{"formula": "amorphous InGaZnO4 (a-InGaZnO4)", "case": "O atom (bonded to 2 In and 2 Ga; 3.70 Å from the defect) at an O vacancy holding one H (charge +1; as H on metal; the missing O was bonded to 1 In, 2 Ga and 1 Zn; nearest metals Zn at 2.0 Å, Ga at 2.2 Å, In at 2.3 Å, Zn at 3.3 Å and Ga at 3.4 Å)", "xc": "LAK on r2SCAN geometries", "remark": "such values missed their lab check; a learned potential made the glass; includes a lasting rearrangement of the glass", "nuclear quadrupole coupling constant C_Q of ¹⁷O [MHz]": -1.55}
{"formula": "gaseous AlHF⁻", "case": "anion of: fluorohydridoaluminium", "xc": "ωB97M-V//ωB97X-D3(BJ)", "ground-state multiplicity": 1}